Calculated properties

Q: What does mBEEF give for Zr6CO2 [P-31m]?
A: The density of electronic states g(E) within roughly 0.2 eV on either side of the Fermi level is 0.800 states/eV per atom.

Task: estimate the DFT-PBEsol result for NiIn5 [P4/mmm].
Answer: density of electronic states g(E) within roughly 0.2 eV on either side of the Fermi level 0.542 states/eV per atom and relative energy vs. the Pmma polymorph 52.42 meV/atom